DFT results

Calculations on Co4Ru3Al (Cm) with MACE-MPA-0 (machine-learned potential) yield an atomic volume of 12.4 Å3/atom.